[r²SCAN] CuSrSF (space group P4/nmm, No. 129): mass density = 5.01 g cm⁻³, formation energy with respect to competing phases = -17 meV per atom, cohesive energy (E_coh) = 4.69 eV atom⁻¹
[r²SCAN] AuGeNbO5 (space group P3, No. 143): mass density = 7.65 g cm⁻³, formation energy with respect to competing phases = 135 meV per atom, cohesive energy (E_coh) = 5.32 eV atom⁻¹
[r²SCAN] Mg2Ag2SiO5 (space group P2_1/m, No. 11): mass density = 4.44 g cm⁻³, formation energy with respect to competing phases = 81 meV per atom, cohesive energy (E_coh) = 4.92 eV atom⁻¹
[r2SCAN+rVV10] GaAl3Te6 (space group C2/m), no spin: mass density = 4.94 g cm⁻³, cohesive energy (E_coh) = 3.37 eV atom⁻¹
[r2SCAN+rVV10] Zr3CO4 (space group Cmcm, No. 63): mass density = 5.05 g cm⁻³, formation energy with respect to competing phases = 152 meV per atom, cohesive energy (E_coh) = 7.59 eV atom⁻¹
[r2SCAN+U] AlFeAc2O6 (space group R-3, No. 148): mass density = 8.69 g cm⁻³, formation energy with respect to competing phases = 13 meV per atom
[r²SCAN] CoTe (space group P6_3/mmc, No. 194): mass density = 8.30 g cm⁻³, formation energy with respect to competing phases = 86 meV per atom, cohesive energy (E_coh) = 3.54 eV atom⁻¹, Fermi-level density of states = 0.31 per eV per atom; vs experimental value: density = 8.77 g/cm³ (B8)
[r²SCAN] Ta5N3 (space group P31m, No. 157): mass density = 15.47 g cm⁻³, formation energy with respect to competing phases = 89 meV per atom, cohesive energy (E_coh) = 7.80 eV atom⁻¹, Fermi-level density of states = 0.28 per eV per atom
[r²SCAN] Ti2CoY2N5 (space group Immm, No. 71): mass density = 5.63 g cm⁻³, cohesive energy (E_coh) = 6.13 eV atom⁻¹, Fermi-level density of states = 0.127 per eV per atom
[r2SCAN+rVV10] Sc3BiTe6 (space group P2/m, No. 10): mass density = 5.88 g cm⁻³, formation energy with respect to competing phases = 23 meV per atom, cohesive energy (E_coh) = 4.15 eV atom⁻¹
[r²SCAN] marcasite-type MnSb2: mass density = 6.85 g cm⁻³, formation energy with respect to competing phases = 34 meV per atom, cohesive energy (E_coh) = 2.90 eV atom⁻¹, Fermi-level density of states = 0.34 per eV per atom
[r2SCAN+rVV10] ordered K0.5Li0.5NbO2 (space group P-3m1, No. 164): mass density = 5.62 g cm⁻³, formation energy with respect to competing phases = 10 meV per atom, cohesive energy (E_coh) = 5.93 eV atom⁻¹
[PBEsol] Fe3VTi2 (space group P6_3/mmc, No. 194): mass density = 6.97 g cm⁻³, formation energy with respect to competing phases = 46 meV per atom, Fermi-level density of states = 1.08 per eV per atom
[r2SCAN+rVV10] ilmenite AgSbO3: mass density = 6.78 g cm⁻³, cohesive energy (E_coh) = 4.08 eV atom⁻¹
[r²SCAN] TiAl2MgO6 (space group Pna2_1, No. 33): mass density = 3.79 g cm⁻³, formation energy with respect to competing phases = 27 meV per atom, cohesive energy (E_coh) = 6.31 eV atom⁻¹
[r2SCAN+U] Gd2Ni2O5 (space group Pna21): mass density = 7.11 g cm⁻³
[r2SCAN+U] FeMnBO4 (space group Pnma, No. 62): mass density = 4.61 g cm⁻³
[r²SCAN] Mg3B2N4 (space group P4_2/n, No. 86): mass density = 2.00 g cm⁻³, formation energy with respect to competing phases = 109 meV per atom, cohesive energy (E_coh) = 5.09 eV atom⁻¹
[r²SCAN] Ni9Fe11Si12 (space group Amm2, No. 38): mass density = 6.82 g cm⁻³, formation energy with respect to competing phases = 23 meV per atom, cohesive energy (E_coh) = 5.01 eV atom⁻¹, Fermi-level density of states = 0.43 per eV per atom
[r2SCAN+rVV10] BiOS (space group P21/m), no spin: mass density = 7.26 g cm⁻³, cohesive energy (E_coh) = 3.80 eV atom⁻¹
[r2SCAN+rVV10] Bi4Al3Ta3 (space group P6/mmm, No. 191): mass density = 9.58 g cm⁻³, cohesive energy (E_coh) = 4.37 eV atom⁻¹, Fermi-level density of states = 0.28 per eV per atom
[r2SCAN+rVV10] ZrFe2S7 (space group Pm, No. 6): mass density = 4.48 g cm⁻³, formation energy with respect to competing phases = 174 meV per atom, cohesive energy (E_coh) = 4.48 eV atom⁻¹
[r2SCAN+rVV10] AuTaSe (space group Cc): mass density = 12.69 g cm⁻³, formation energy with respect to competing phases = 62 meV per atom, cohesive energy (E_coh) = 5.41 eV atom⁻¹, Fermi-level density of states = 0.49 per eV per atom
[r2SCAN+rVV10] SnZnO (space group Pm, No. 6): mass density = 5.54 g cm⁻³, formation energy with respect to competing phases = 171 meV per atom, cohesive energy (E_coh) = 3.60 eV atom⁻¹
[r²SCAN] CuSiO (space group Cmcm, No. 63): mass density = 4.22 g cm⁻³, formation energy with respect to competing phases = 352 meV per atom, cohesive energy (E_coh) = 4.99 eV atom⁻¹, Fermi-level density of states = 0.12 per eV per atom
[r²SCAN] Sn5Mn8Ti3 (space group Pm-3m, No. 221): mass density = 7.18 g cm⁻³, formation energy with respect to competing phases = 37 meV per atom, cohesive energy (E_coh) = 3.66 eV atom⁻¹, Fermi-level density of states = 0.32 per eV per atom
[r2SCAN+rVV10] ordered Sn0.75Ge0.25Te (space group R3m, No. 160): mass density = 6.36 g cm⁻³, formation energy with respect to competing phases = 16 meV per atom, cohesive energy (E_coh) = 3.27 eV atom⁻¹
[r2SCAN+rVV10] S (space group P2/c, No. 13), no spin: mass density = 2.18 g cm⁻³, cohesive energy (E_coh) = 3.04 eV atom⁻¹; vs experimental value: S (Fddd): cohesive energy = 277 kJ/mol; S (rhombic α, Fddd): density = 2.07 g/cm³ (293 K)
[r2SCAN+rVV10] AlAg3P2 (space group Pm, No. 6): mass density = 6.18 g cm⁻³, formation energy with respect to competing phases = 70 meV per atom, cohesive energy (E_coh) = 3.57 eV atom⁻¹, Fermi-level density of states = 0.18 per eV per atom
[r2SCAN+rVV10] VIrBi2Te6 (space group Pm, No. 6): mass density = 7.74 g cm⁻³, formation energy with respect to competing phases = 154 meV per atom, cohesive energy (E_coh) = 3.48 eV atom⁻¹, Fermi-level density of states = 0.08 per eV per atom
[r²SCAN] VZrSi (space group P4/nmm, No. 129): mass density = 5.78 g cm⁻³, cohesive energy (E_coh) = 5.82 eV atom⁻¹, Fermi-level density of states = 0.431 per eV per atom
[r²SCAN] Sn5C (space group P2/m, No. 10): mass density = 5.22 g cm⁻³, formation energy with respect to competing phases = 80 meV per atom, cohesive energy (E_coh) = 3.91 eV atom⁻¹, Fermi-level density of states = 0.07 per eV per atom